{"compound": "reaction Ni(iPr-dad)2* → Ni(CH3CH(CH2)NCHCHNCH(CH3)CH3)(iPr-dad)* + H* on Ni-terminated δ-Ni2Si(100) (axes b < a < c)", "system": "iPr-dad: 1,4-diisopropyl-1,4-diazabutadiene", "method": "optB88-vdW//rev-vdW-DF2", "remark": "this method puts whole depositions too far uphill", "ΔE_r (each adsorbed species calculated separately) [eV]": -0.80}
{"compound": "the gas-phase dissociative ionization e⁻ + SiF2(NCO) → SiF(NCO)⁺ + F + 2 e⁻", "method": "CCSD(T)//ωB97X-D3(BJ)", "remark": "not checked against measurements", "thermochemical reaction threshold ΔE(0 K) [eV]": 14.48}
{"compound": "a free-standing (010) film of 6 cation layers cut from polar orthorhombic (Pca21) Hf0.5Zr0.5O2", "system": "polar axis c, Hf and Zr in alternate planes, 1×2 cell, bare", "method": "LDA on r²SCAN+rVV10 geometries", "remark": "not checked against measurements; it may have no barrier to the lower form; only metastable", "surface energy σ (mean of both faces) [J/m2]": 2.02, "relative energy ΔE referenced to monoclinic P21/c bulk [meV per cation]": 602.5, "size of the vacuum-level shift from one face to the other [eV]": 0.00}
{"compound": "4H-SiC", "system": "Sb on the Si site (SbSi), polytype 4H, site Si_h, q = +1, N_def = 1E20 cm^-3, carrier scattering excluded, direction-averaged", "method": "HSE06 (partly with r²SCAN force constants) + T-matrix and Boltzmann transport", "remark": "the same calculation in r2SCAN missed its lab check on dopants that give free carriers; from a small supercell, whose images affect the defect strongly", "κ_L (300 K, defect mass perturbation only) [W/(m·K)]": 175}
{"compound": "exit-channel complex of the gas-phase SiCl3(CH2CH2CH3) + Si(CH3)(OSiH3)3 → SiCl2(CH3)(CH2CH2CH3) + SiCl(OSiH3)3 reaction", "system": "singlet; second reactant: a molecular model of a methyl; surface modeled: a low-k organosilicate", "method": "PW6B95-D3(BJ)//ωB97X-D3(BJ)", "remark": "not checked against measurements", "298 K enthalpy referenced to the isolated reactants [kJ/mol]": -31.2}
{"compound": "monoclinic HfO2", "space_group": "P21/c", "system": "Nb–C defect pair (NbHf–CO), defect charge -1, O site with CN = 4, C1 point symmetry", "method": "r²SCAN", "bond length r(C–Nb) in the defect centre [Å]": 1.917, "total spin magnetic moment [μ_B]": 0}
{"compound": "perovskite SrTiO3/LaAlO3 (111) superlattice", "system": "repeated bilayers of 3 and 1 cation planes, free of stress, P1 symmetry, pseudocubic axes a, b, c from shortest to longest", "method": "PBEsol on r²SCAN+rVV10 geometries", "remark": "not checked against measurements", "mean Z*_aa(Ti) [e]": 6.37, "average Born effective charge of Ti along the b axis [e]": 6.41, "mean Born effective charge Z*_cc of Ti [e]": 6.38, "mean Z*_aa(Al) [e]": 3.98, "average Born effective charge of Al along the b axis [e]": 3.97, "mean Born effective charge Z*_cc of Al [e]": 3.99}
{"compound": "amorphous InGaZnO4 of low density (4.75 g/cm³)", "system": "O vacancy (charge +1; the missing O was bonded to 1 In and 1 Ga; nearest metals Ga at 1.9 Å, In at 1.9 Å, In at 3.2 Å, Zn at 3.5 Å and Zn at 3.9 Å)", "method": "r²SCAN", "remark": "not checked against measurements; a learned potential made the glass; this form is never the stable one in HSE06", "In, Ga and H hyperfine-induced ESR width (SD of the full spectrum about its centre) [mT]": 157.4, "RMS field spread σ_B of the whole In, Ga and H EPR hyperfine pattern about its center of gravity (largest single-nucleus contribution excluded) [mT]": 40.0, "spin participation ratio (as a fraction of a cell of about 170 atoms)": 0.049}
{"compound": "isolated neutral Ba–Hf diatomic system", "system": "positive sign corresponds to δ+ on Hf, lowest electronic state obtained", "method": "scalar-relativistic r²SCAN", "dipole at 0.4 Å internuclear separation [D]": 0.19, "dipole at 0.45 Å internuclear separation [D]": 5.30, "dipole at 0.5 Å internuclear separation [D]": 1.91, "dipole at 0.6 Å internuclear separation [D]": -2.82, "dipole at 0.7 Å internuclear separation [D]": -5.10, "dipole at 0.8 Å internuclear separation [D]": -6.27}
{"compound": "SiO2 (amorphous)", "system": "reaction Si-O + H2 → Si-H + H-O of one molecule with one Si-O bond, representative scissile bond of 1.63 Å, attacked Si center 4-fold coordinated by O, departing O 2-fold by Si with a bond angle of 142°", "method": "transition-state theory on r²SCAN+rVV10", "remark": "not checked against measurements; a learned potential made the glass; no tunnelling or back reaction", "log₁₀(k_0/s⁻¹) at 900 °C, with the zero-point term absorbed into the prefactor k_0": 9.1}
{"compound": "gaseous GaMe2(CF3)", "system": "name: dimethyl(trifluoromethyl)gallium", "method": "ωB97M-V//ωB97X-D3(BJ)", "C 2p contribution to the hole orbital after ionisation without geometry relaxation [%]": 40, "F 2p contribution to the hole orbital after ionisation without geometry relaxation [%]": 27, "Ga 4p contribution to the hole orbital after ionisation without geometry relaxation [%]": 13, "C 2s contribution to the hole orbital after ionisation without geometry relaxation [%]": 11, "proportion of the orbital losing an electron on vertical ionization that is not described by the free atoms' occupied shells [%]": 4, "hole-orbital RMS radius (vertical ionisation) [Å]": 2.0}
{"compound": "(111) face of bare copper", "system": "ordered monolayer of the thiol C12H10S (R-SH → RS* + ½ H2, R = biphenyl-4-yl), 5.21 molecules/nm², 2 per cell", "method": "r²SCAN+rVV10 on rev-vdW-DF2 geometries", "remark": "not checked against measurements; without the metal adatoms that real thiolates bind", "reaction energy per molecule relative to the uncoated surface and gas-phase molecules (negative = favorable) [eV]": -1.56}